Calculated properties

| Compound | Space group | Functional | Result | experiment |
|---|---|---|---|---|
| Bi2 O11 S4 | Cc | DFT-r2SCAN | magnetic moment 0.00 μB per atom | - |
| Cs1 N28 Si14 Ti2 W5 | Pm | DFT-r2SCAN | volume 13.2 Å³ per atom | - |
| Si3 W5 | P4/nmm | DFT-r2SCAN | formation energy -0.17 eV per atom | Si3 W5 (I4/mcm): formation enthalpy -170 kJ/mol |
| (120) Br1 P1 S2 Zn4 surface | Pmn21 | DFT-r2SCAN | surface energy 0.37 J/m² | - |
| Ba5 Hf1 In3 O18 Ta3 | P-1 | G₀W₀@r2SCAN (with r2SCAN's spin-orbit coupling added) | computed least direct gap by G0W0 with spin-orbit coupling 4.80 eV; computed excess of the least direct gap over the band gap by G0W0 with spin-orbit coupling 0.17 eV | - |
| Cd3BeSe4 | P-43m | r2SCAN+rVV10 | density 5.47 g/cm³; energy above competing phases 37 meV/atom; cohesive energy 3.07 eV/atom | - |
| LaAcO2Te | Cmcm | DFT-HSE06 | volume 28.2 Å³ per atom | - |
| Be3 Cl3 P1 S2 Si1 | I212121 | r2SCAN+rVV10 | density 2.32 g/cm³; cohesive energy 4.20 eV/atom | - |